DFT results

* TlCu4Se3 in P4/mmm, -3% uniaxial strain along [001]: SCAN N(E) within ~0.2 eV of E$_{F}$ 0.366 states/eV per atom
* YAlGe in Cmcm, No. 63: LDA N(E) within ~0.2 eV of E$_{F}$ 0.267 states/eV per atom
* MnPtNi$_{6}$ in P4/mmm, No. 123, +2% [110] uniaxial strain, lateral dimensions fixed: PBEsol N(E) within ~0.2 eV of E$_{F}$ 1.563 states/eV per atom, spin polarisation near the Fermi level -36.60 %, largest local magnetic moment (spin contribution) 3.177 μ_B, ΔE vs. the undeformed cell 4.859 meV atom⁻¹, uniaxial stress σ (positive in tension) 6.755 GPa
* Pb$_{2}$TiNbO$_{6}$ in P4/mmm, No. 123, -4.5% strain applied along the [110] axis: LDA N(E) within ~0.2 eV of E$_{F}$ 0.229 states/eV per atom
* TaVN$_{2}$ in P$\bar{6}$m2, No. 187, +2.4% biaxial strain in (10$\bar{1}$0), no Poisson relaxation: PBEsol (remark: doubtful) N(E) within ~0.2 eV of E$_{F}$ 0.084 states/eV per atom
* GaAlNSb in Pmm2: PBEsol N(E) within ~0.2 eV of E$_{F}$ 0.322 states/eV per atom, Fermi-surface average of v$_{F}$ 7.163 10⁵ m/s
* β-Cr$_{2}$N, -0.75% (0001) biaxial strain: LDA N(E) within ~0.2 eV of E$_{F}$ 1.030 states/eV per atom
* LuTe in P-6m2: PBEsol N(E) within ~0.2 eV of E$_{F}$ 0.967 states/eV per atom, Fermi-surface average of v$_{F}$ 3.864 10⁵ m/s, energy difference ΔE vs. the rock salt (B1) structure -43.33 meV atom⁻¹
* Ru$_{3}$Ge$_{2}$ in P$\bar{6}$m2, No. 187: PBEsol (remark: doubtful: the average over energy may be far from the value at the Fermi level itself, and can even change the other way) N(E) within ~0.2 eV of E$_{F}$ 1.181 states/eV per atom
* TaMoS3Te in P3m1: PBE+D3(BJ) N(E) within ~0.2 eV of E$_{F}$ 0.521 states/eV per atom, ħω_p (directional average) 2.180 eV, intraband plasma frequency ω$_{p}$ (E ∥ ab) 2.668 eV, c-axis Drude plasma frequency 0.139 eV, ⟨ρλ⟩ (orientational average) 33.31 10⁻¹⁶ Ω m², in-plane ρ$_{0}$ × λ (⊥ c) 22.24 10⁻¹⁶ Ω m²
* CoNiGe2 in Pmc21: r²SCAN N(E) within ~0.2 eV of E$_{F}$ 0.274 states/eV per atom
* AlSn$_{2}$N in P6$_{3}$/mmc, No. 194, keeping the InSn$_{2}$N lattice: PBE (remark: doubtful: the k-mesh, or the interpolation on it, may be too coarse) N(E) within ~0.2 eV of E$_{F}$ 0.395 states/eV per atom
* Co$_{3}$Cu$_{2}$ in P3m1, No. 156: AM05 N(E) within ~0.2 eV of E$_{F}$ 0.841 states/eV per atom, spin polarisation near the Fermi level -60.64 %, largest local magnetic moment (spin contribution) 1.731 μ_B
* zinc blende CuO, at 1 GPa: SCAN N(E) within ~0.2 eV of E$_{F}$ 1.060 states/eV per atom, Fermi-surface average of v$_{F}$ 3.028 10⁵ m/s
* HfNbCN in P4/mmm: PBE N(E) within ~0.2 eV of E$_{F}$ 0.344 states/eV per atom, Fermi-surface average of v$_{F}$ 8.218 10⁵ m/s
* NiS in P63/mmc, on the lattice of NiSe: PBEsol N(E) within ~0.2 eV of E$_{F}$ 0.835 states/eV per atom, Fermi-surface average of v$_{F}$ 3.492 10⁵ m/s, largest local magnetic moment (spin contribution) 0.000 μ_B [observed: unstrained NiS (B8 (NiAs type), P63/mmc): ordered moment 1.5 μB (for Ni, at 0 K)]